Simulation summary

compound	space group	functional	result
Y-Pt-Al compound Y3Pt8Al19	P63/mmc	r²SCAN	ΔE_f -1.00 eV/atom
MgCu4Sn-type YMgNi4 (111) surface	-	RPBE	DFT-RPBE adsorption energy E_ads of H -0.80 eV; DFT-RPBE adsorption energy E_ads of N -0.68 eV; difference in energy of adsorption (H minus N) at the GGA-RPBE level -0.12 eV